Simulation summary

Task: estimate the DFT (r2SCAN) result for a substitutional osmium impurity at the hafnium site in m-hafnium oxide (total spin moment of 2 μB in the 0 charge state and 1 μB in the -1 charge state) (remark: the host also self-traps holes; such energies were too low in their lab check).
Answer: vertical emission energy if radiative (hole capture at charge -1) 2.08 eV and vertical photoionization energy (hole release from charge 0) 3.64 eV

Task: estimate the DD-r²SCAN result for a substitutional nickel impurity at the silicon site in 4H-silicon carbide (at the h site of Si, total magnetic moment 1 μ_B for q = +1 and 2 μ_B for q = 0) (remark: such values missed their lab check).
Answer: vertical emission energy if radiative (electron capture at charge +1) 2.69 eV, vertical photoionization energy (electron release from charge 0) 3.25 eV, vertical emission energy if radiative (hole capture at charge 0) 0.25 eV and vertical photoionization energy (hole release from charge +1) 0.81 eV

Q: What does hybrid DFT (HSE06) give for a substitutional chromium impurity at the silicon site in α-quartz silica (total spin moment of 1 μB in the +1 charge state and 2 μB in the 0 charge state) (remark: such energies were too low in their lab check)?
A: The vertical emission energy if radiative (electron capture at charge +1) is 5.07 eV, the vertical photoionization energy (electron release from charge 0) is 7.34 eV, the vertical emission energy if radiative (hole capture at charge 0) is 0.48 eV and the vertical photoionization energy (hole release from charge +1) is 2.75 eV.

Q: What does DD-r²SCAN give for the complex formed by a substitutional magnesium impurity at the silicon site and a nitrogen-site vacancy in beta-silicon nitride (P63/m) (3-coordinate N site, mean N–Si bond length 1.73 Å, spin-only moments 1 μB (charge 0) and 0 μB (charge -1)) (remark: one charge is never the lowest (negative U); such values missed their lab check)?
A: The vertical emission energy if radiative (electron capture at charge 0) is 3.59 eV and the vertical photoionization energy (hole release from charge 0) is 3.36 eV.

Q: What does DD-r²SCAN give for a substitutional osmium impurity at the zirconium site in m-zirconia (total spin moment of 1 μB in the -1 charge state and 0 μB in the -2 charge state) (remark: the host also self-traps holes; such values missed their lab check)?
A: The vertical emission energy if radiative (hole capture at charge -2) is 3.72 eV and the vertical photoionization energy (hole release from charge -1) is 5.87 eV.

Task: estimate the hybrid DFT (HSE06) result for an interstitial tantalum atom in diamond cubic silicon (total spin moment of 3 μB in the +2 charge state and 2 μB in the +1 charge state) (remark: the spin is unsure; such energies were too low in their lab check).
Answer: vertical emission energy if radiative (electron capture at charge +2) 0.79 eV, vertical photoionization energy (electron release from charge +1) 0.95 eV, vertical emission energy if radiative (hole capture at charge +1) 0.19 eV and vertical photoionization energy (hole release from charge +2) 0.35 eV

Q: What does hybrid DFT (HSE06) give for Li on Ga's site in beta-Ga2O3 (C2/m) (on the Ga site with 4 O neighbours at a mean 1.84 Å, net spin 2 μB at charge 0 and 1 μB at charge -1) (remark: the host also self-traps holes; such energies were too low in their lab check)?
A: The vertical emission energy if radiative (hole capture at charge -1) is 0.31 eV and the vertical photoionization energy (hole release from charge 0) is 2.54 eV.